formula	symmetry	case	method	min. optical phonon freq. at Γ (imag. as negative) [cm^-1]
Hg$_2$Pb$_2$AsP$_2$Sb	C2, monoclinic	in the unit cell of Cd$_2$Pb$_2$AsP$_2$Sb	r²SCAN	25.01